First-principles data

compound & case & method & remark & E$_{ad}$ (negative values indicate attraction to the surface) [eV] & adsorption energy relative to ½ F$_2$ [eV] \\
\hline
atomic F adsorbed on amorphous SiO2 with 4.1 Si-CH3 per nm² & areal density of adsorbates: 0.69 nm⁻² & RPBE-D3//r²SCAN+rVV10 & not checked against measurements; one small patch, and a learned potential made the glass; at best metastable, as a reacted form is lower in r2SCAN+rVV10 & -1.56 & -0.58 \\